First-principles data

PBE gives PbSe2Zn (P3m1) (at 4 GPa) a volumetric change of -9.496 %.
PBE+D3(BJ) gives ordered W0.5Mo0.5SSe (R3m) (at 1 GPa) a volumetric change of -1.865 %.
PBEsol gives D022 titanium trialuminide (at 4.5 GPa) a volumetric change of -3.675 %.
PBEsol gives AlBGaN3 (P3m1) (at 10 GPa) a volumetric change of -4.045 %.
rev-vdW-DF2 predicts that PtReSe4 (P3m1) (at 1.5 GPa) has a volumetric change of -3.364 %.
PBEsol gives WC-type niobium nitride (at 3 GPa) a volumetric change of -0.867 %.
PBEsol predicts that Mg2SnGeO6 (R3) (at 2 GPa) has a volumetric change of -1.229 %.
PBEsol gives gallium(III) selenide (P6_122) (at 6 GPa) a volumetric change of -12.24 %.
PBEsol gives AgK5Te3 (P-62m) (at 2 GPa) a volumetric change of -14.12 %.
PBEsol gives C7NbTa6 (R-3m) (at 3 GPa) a volumetric change of -0.860 %.
PBEsol predicts that Ag3Cu2NiSn2 (R3m) (at 8 GPa) has a volumetric change of -5.774 %.
rev-vdW-DF2 predicts that HgPbSSe (R3m) (at 3 GPa) has a volumetric change of -6.928 %.
PBEsol predicts that O6PbSnSrZr (P4/mmm) (at 2.5 GPa) has a volumetric change of -1.472 %.
r2SCAN predicts that Hf2TiVN4 (P4mm) (at 2 GPa) has a volumetric change of -0.720 %.
r2SCAN predicts that rhombohedral B13N2 (at 4 GPa) has a volumetric change of -1.550 %.
rVV10 gives Ge2Ni11Te4 (P4mm) (at 2 GPa) a volumetric change of -2.569 %.